Task: estimate the r²SCAN+rVV10 result for the reaction MoCl5 → MoCl4* + Cl* at a full inhibitor layer of isopropanol (bound by iPrOH → C3H7O* + ½ H2; 5.0 per nm²) on pristine (100) surface of TiN (1.78 nm² supercell) (remark: not checked against measurements; from a constrained structure, not a true saddle).
Answer: ETS − E(separated reactants) -1.97 eV and shift of the transition-state energy by the inhibitor, inhibited less uninhibited surface, each at its best site 3.66 eV

Task: estimate the r²SCAN+rVV10 result for the reaction C5H10F3OSi* + H* → C5H11F3OSi at a full inhibitor layer of (dimethylamino)dimethyl(3,3,3-trifluoropropyl)silane (bound by SiMe2(C2H4CF3)(NMe2) + H* → SiC5H10F3* + C2H7N; 1.7 per nm²) on amorphous HfO2 with 6.7 OH per nm² (1.19 nm² cell) (remark: one patch of a glass that a learned potential made).
Answer: Bader atomic charge of the Hf atom taking part in the reaction, at the transition state 2.70 e and Bader atomic charge of the H atom taking part in the reaction, at the transition state 0.66 e

Q: What does transition-state theory on optB88-vdW//r²SCAN+rVV10 give for MoCl5 adsorbed on a full inhibitor layer of (dimethylamino)trimethylsilane (bound by SiMe3(NMe2) → SiC3H9* + C2H6N*; 1.2 per nm²), less one molecule per cell, on (110) face of tungsten with a half monolayer of atomic oxygen adsorbed in threefold hollow positions (2×1 periodicity) (1.70 nm² supercell) (remark: not checked against measurements; with estimated vibrations)?
A: The Arrhenius desorption activation energy of the intact molecule at 400 °C is 2.91 eV, the decadic logarithm of the molecular desorption rate constant in s⁻¹ at 250 °C is -10.5, the decadic logarithm of the molecular desorption rate constant in s⁻¹ at 400 °C is -4.2 and the decadic logarithm of the molecular desorption rate constant in s⁻¹ at 550 °C is -0.2.

Task: estimate the r²SCAN+rVV10 result for the reaction Hf(OtBu)4 → C16H35HfO4* + H* (by C-H scission; Hf(OtBu)4 = tetrakis(tert-butoxo)hafnium) at a full inhibitor layer of (dimethylamino)trimethylsilane (bound by SiMe3(NMe2) → SiC5H14N* + ½ H2; 1.9 per nm²) on clean Ru(0001) (1.57 nm² supercell) (remark: not checked against measurements; an unconfirmed saddle; the inhibitors move aside, over an unknown barrier).
Answer: ETS − EIS, with the adsorbed state as initial state (IS) 1.32 eV

Task: estimate the transition-state theory on r²SCAN+rVV10 result for the reaction CoCp(CO)2 → Co(C5H5)(CO)* + CO (CoCp(CO)2 = dicarbonyl(cyclopentadienyl)cobalt) at a full inhibitor layer of acetic acid (bound by AcOH + OH* → C2H3O2* + H2O; 0.7 per nm²) on methylated a-SiO2 slab modeling SiOCH, bearing 2.8 Si-CH3 groups and 1.4 OH groups per nm² (supercell area 1.45 nm², p_gas = 10 Pa) (remark: not checked against measurements; one patch of a glass that a learned potential made; the slab may have a lower form; with estimated vibrations).
Answer: Arrhenius Ea of the reaction from the adsorbed state at 250 °C 2.11 eV, log10(ν / s⁻¹) of the reaction out of the adsorbed state at 250 °C 12.5, log10 of the surface reaction rate constant relative to the adsorbed state, k in s⁻¹, T = 250 °C -7.8, log10 of the backward rate constant (s⁻¹) at 250 °C 12.0 and log10 of the reaction probability at 250 °C -19.1

Q: What does r²SCAN+rVV10 give for the reaction [C4H9S]* + Ta(NtBu)(NMe2)3 → NMe2* + [C4H9S]Ta(NtBu)(NMe2)2* (Ta(NtBu)(NMe2)3 = (tert-butylimido)tris(dimethylamido)tantalum) at a full inhibitor layer of butanethiol (bound by BuSH → C4H9S* + ½ H2; 6.1 per nm²), less one molecule per cell, on clean Cu(111) (1.48 nm² supercell) (remark: a surface atom is drawn up, over an unknown barrier; an inhibitor lifts off the surface, over an unknown barrier; an unconfirmed saddle; includes a rearrangement of the surface)?
A: The interatomic distance between the reacting tantalum and sulfur atoms at the transition state is 2.66 angstrom, the interatomic distance between the reacting tantalum and nitrogen atoms at the transition state is 3.03 angstrom, the interatomic distance between the reacting nitrogen and copper atoms at the transition state is 1.81 angstrom and the interatomic distance between the reacting sulfur and copper atoms at the transition state is 2.11 angstrom.